First-principles data

compound, symmetry, theory, result
LaPdBi2, #139, r2SCAN+rVV10, Im ε_inter at ħω = 3 eV 12; Im ε_inter at ħω = 5 eV 7.8
Mg2Rh3Ge, #65, r²SCAN, Im ε_inter at ħω = 3 eV 11; Im ε_inter at ħω = 5 eV 6.8
PtAsS4, #12, r2SCAN+rVV10, Im ε_inter at ħω = 0.5 eV 0.12; Im ε_inter at ħω = 0.75 eV 2.1; Im ε_inter at ħω = 1 eV 3.5; Im ε_inter at ħω = 1.25 eV 3.0; Im ε_inter at ħω = 1.5 eV 5.8; Im ε_inter at ħω = 2 eV 3.0
ZrRhSi, #62, r²SCAN, Im ε_inter at ħω = 0.5 eV 30; Im ε_inter at ħω = 0.75 eV 21; Im ε_inter at ħω = 1 eV 24; Im ε_inter at ħω = 1.25 eV 28; Im ε_inter at ħω = 1.5 eV 27; Im ε_inter at ħω = 2 eV 22
Hf2ZnAl, #38, r²SCAN, Im ε_inter at ħω = 3 eV 11; Im ε_inter at ħω = 5 eV 12
Ba2Au4In3Ga, #115, r²SCAN, Im ε_inter at ħω = 3 eV 5.1; Im ε_inter at ħω = 5 eV 6.2
Y3Al4Si2, #189, r²SCAN, Im ε_inter at ħω = 0.5 eV 39; Im ε_inter at ħω = 0.75 eV 36; Im ε_inter at ħω = 1 eV 33; Im ε_inter at ħω = 1.25 eV 29; Im ε_inter at ħω = 1.5 eV 31; Im ε_inter at ħω = 2 eV 30
YHfRh2, P4/mmm, r²SCAN, Im ε_inter at ħω = 0.5 eV 48; Im ε_inter at ħω = 0.75 eV 29; Im ε_inter at ħω = 1 eV 23; Im ε_inter at ħω = 1.25 eV 17; Im ε_inter at ħω = 1.5 eV 13; Im ε_inter at ħω = 2 eV 11
YSc2P3, #71, r²SCAN, Im ε_inter at ħω = 3 eV 11; Im ε_inter at ħω = 5 eV 8.5
AuBi2As, #166, r2SCAN+rVV10, Im ε_inter at ħω = 0.5 eV 94; Im ε_inter at ħω = 0.75 eV 102; Im ε_inter at ħω = 1 eV 59; Im ε_inter at ħω = 1.25 eV 50; Im ε_inter at ħω = 1.5 eV 35; Im ε_inter at ħω = 2 eV 16
Ca2CuAu4Ge3, #115, r²SCAN, Im ε_inter at ħω = 0.5 eV 74; Im ε_inter at ħω = 0.75 eV 33; Im ε_inter at ħω = 1 eV 21; Im ε_inter at ħω = 1.25 eV 16; Im ε_inter at ħω = 1.5 eV 16; Im ε_inter at ħω = 2 eV 14
La3Pd2In3, #189, r²SCAN, Im ε_inter at ħω = 3 eV 11; Im ε_inter at ħω = 5 eV 7.0
La2TiPt3Ga4, #115, r²SCAN, Im ε_inter at ħω = 3 eV 9.8; Im ε_inter at ħω = 5 eV 7.6
Co2Ni9Zn, #123, r²SCAN, Im ε_inter at ħω = 3 eV 12; Im ε_inter at ħω = 5 eV 4.5
Hf2Pd3Zn, P4mm, r²SCAN, Im ε_inter at ħω = 0.5 eV 54; Im ε_inter at ħω = 0.75 eV 19; Im ε_inter at ħω = 1 eV 16; Im ε_inter at ħω = 1.25 eV 16; Im ε_inter at ħω = 1.5 eV 15; Im ε_inter at ħω = 2 eV 13
VMoP, Pnma, r²SCAN, Im ε_inter at ħω = 0.5 eV 106; Im ε_inter at ħω = 0.75 eV 68; Im ε_inter at ħω = 1 eV 59; Im ε_inter at ħω = 1.25 eV 45; Im ε_inter at ħω = 1.5 eV 35; Im ε_inter at ħω = 2 eV 30
Mg3Pd12Zn, #123, r²SCAN, Im ε_inter at ħω = 3 eV 10; Im ε_inter at ħω = 5 eV 4.5
ScMnNiP2, #119, r²SCAN, Im ε_inter at ħω = 0.5 eV 47; Im ε_inter at ħω = 0.75 eV 37; Im ε_inter at ħω = 1 eV 28; Im ε_inter at ħω = 1.25 eV 36; Im ε_inter at ħω = 1.5 eV 36; Im ε_inter at ħω = 2 eV 20
Sc6BiP2Se3, #12, r²SCAN, Im ε_inter at ħω = 3 eV 8.1; Im ε_inter at ħω = 5 eV 9.3
AgCu2GaTe4, #121, r2SCAN+rVV10, Im ε_inter at ħω = 3 eV 3.8; Im ε_inter at ħω = 5 eV 11
Ba3Fe2GaO9, #164, r2SCAN+U, Im ε_inter at ħω = 0.5 eV 23; Im ε_inter at ħω = 0.75 eV 11; Im ε_inter at ħω = 1 eV 12; Im ε_inter at ħω = 1.25 eV 8.8; Im ε_inter at ħω = 1.5 eV 6.6; Im ε_inter at ħω = 2 eV 3.5
Y2Pt3GeSi4, P-4m2, r²SCAN, Im ε_inter at ħω = 3 eV 16; Im ε_inter at ħω = 5 eV 8.6
YRhAu2, #139, r²SCAN, Im ε_inter at ħω = 0.5 eV 27; Im ε_inter at ħω = 0.75 eV 26; Im ε_inter at ħω = 1 eV 24; Im ε_inter at ħω = 1.25 eV 22; Im ε_inter at ħω = 1.5 eV 26; Im ε_inter at ħω = 2 eV 25
Sc2Pd4GaSi, #38, r²SCAN, Im ε_inter at ħω = 0.5 eV 32; Im ε_inter at ħω = 0.75 eV 31; Im ε_inter at ħω = 1 eV 35; Im ε_inter at ħω = 1.25 eV 30; Im ε_inter at ħω = 1.5 eV 25; Im ε_inter at ħω = 2 eV 16
HfIr4Sn6, I-42m, r²SCAN, Im ε_inter at ħω = 3 eV 18; Im ε_inter at ħω = 5 eV 13
MgCrNi6, P4/mmm, r²SCAN, Im ε_inter at ħω = 3 eV 13; Im ε_inter at ħω = 5 eV 6.5
RbAg4Cl7, Immm, r2SCAN+rVV10, Im ε_inter at ħω = 3 eV 0.15; Im ε_inter at ħω = 5 eV 1.1
Y2Cu3Au, #44, r²SCAN, Im ε_inter at ħω = 3 eV 7.1; Im ε_inter at ħω = 5 eV 5.9
AgAuTe, F-43m, r²SCAN, Im ε_inter at ħω = 0.5 eV 21; Im ε_inter at ħω = 0.75 eV 29; Im ε_inter at ħω = 1 eV 21; Im ε_inter at ħω = 1.25 eV 14; Im ε_inter at ħω = 1.5 eV 10; Im ε_inter at ħω = 2 eV 8.2
Sr2AuO3, #71, r²SCAN, Im ε_inter at ħω = 0.5 eV 0.00; Im ε_inter at ħω = 0.75 eV 0.00; Im ε_inter at ħω = 1 eV 0.00; Im ε_inter at ħω = 1.25 eV 0.00; Im ε_inter at ħω = 1.5 eV 0.02; Im ε_inter at ħω = 2 eV 0.18
LaNiAl9, #194, r²SCAN, Im ε_inter at ħω = 0.5 eV 130; Im ε_inter at ħω = 0.75 eV 105; Im ε_inter at ħω = 1 eV 69; Im ε_inter at ħω = 1.25 eV 60; Im ε_inter at ħω = 1.5 eV 53; Im ε_inter at ħω = 2 eV 33
Rh4AuZn5, #123, r²SCAN, Im ε_inter at ħω = 0.5 eV 44; Im ε_inter at ħω = 0.75 eV 31; Im ε_inter at ħω = 1 eV 26; Im ε_inter at ħω = 1.25 eV 17; Im ε_inter at ħω = 1.5 eV 17; Im ε_inter at ħω = 2 eV 17